Calculated properties

Task: estimate the one-shot HSE06 on r2SCAN+rVV10 orbitals and geometries result for a polar o-phase (Pca21) HfO2 (001) film with 8 layers of metal ions and vacuum on both sides (bulk polarization along c, pristine surfaces, named by the polarization of the unrelaxed slab) (remark: not checked against measurements; the film left that phase as it relaxed, and what it became depends on the search).
Answer: slab energy in excess of the bulk crystal divided by the total area of both surfaces 1.310 J/m2 and excess energy over the monoclinic bulk crystal (space group P21/c) 339.7 meV per cation

Q: What does r2SCAN on r2SCAN+rVV10 geometries give for a polar o-phase (Pca21) ZrO2 (001) film with 6 layers of metal ions and vacuum on both sides (polar direction [001], H2O taken up on top and bottom (3 each per 27 Å² cell), faces identified by the polarization of the freshly cut slab) (remark: not checked against measurements; the film left that phase as it relaxed, and what it became depends on the search)?
A: The surface excess energy per unit area relative to the parent crystal and gaseous H2O at 0 K, averaged over both sides is -0.530 J/m2 and the energy measured from the monoclinic (P21/c) bulk and a reservoir of free H2O at 0 K is -97.3 meV per cation.

Q: What does r2SCAN+rVV10 give for a polar o-phase (Pca21) Hf0.5Zr0.5O2 (001) film with 6 layers of metal ions and vacuum on both sides (polarization along c, Hf and Zr on alternating planes, (1×2) surface cell of 53 Å² with 1 extra F⁻ on the positive side and 1 F on O sites on the negative side) (remark: not checked against measurements; includes the effect of the field from its faces' net charge)?
A: The surface excess energy per unit area, averaged over the top and bottom surfaces and referenced to the crystal and free HF and H2O at 0 K is 1.712 J/m2 and the energy with respect to the bulk monoclinic (P21/c) phase and isolated HF and H2O molecules at 0 K is 510.2 meV per cation.

Task: estimate the LDA on r2SCAN+rVV10 geometries result for a free-standing (0001) film of 2 cation layers cut from wurtzite (P63mc) ZnO (bare, faces named by its polarization as cut) (remark: not checked against measurements; the film left that phase as it relaxed, and what it became depends on the search).
Answer: slab energy in excess of the bulk crystal divided by the total area of both surfaces 0.766 J/m2, energy referenced to the bulk hexagonal wurtzite (P63mc) crystal 432.0 meV per cation and vacuum level step across the film (positive-polarization side minus negative-polarization side) -0.02 eV

Task: estimate the HSE06 on r2SCAN+rVV10 geometries result for an unsupported orthorhombic TiO2(001) film (α-PbO2 type, Pbcn, 2 cation layers) (indices defined for lattice constants 4.5, 5.5, 4.9 Å, nothing adsorbed) (remark: not checked against measurements; the film left that phase as it relaxed, and what it became depends on the search).
Answer: slab energy in excess of the bulk crystal divided by the total area of both surfaces 0.982 J/m2 and abs(E_vac(top face) − E_vac(bottom face)) 0.00 eV

Task: estimate the r2SCAN on r2SCAN+rVV10 geometries result for an unsupported w-AlN(0001) film (P6_3mc, 6 cation layers) (2×2 surface unit cell (33 Å²) with 4 each of NH2⁻ and H⁺ adsorbed on the positive and negative sides, respectively) (remark: not checked against measurements; unsure, as the film's gap is nearly or fully closed in r2SCAN+rVV10; includes the effect of the field from its faces' net charge).
Answer: surface excess energy per unit area relative to the parent crystal and gaseous NH3 at 0 K, averaged over both sides 0.952 J/m2, ΔE vs. bulk WZ (P63mc) + free NH3 at 0 K 165.0 meV per cation and total-energy change per pair of compensating surface charges, relative to the bare film, with NH3 consumed (negative if favored) -2.994 eV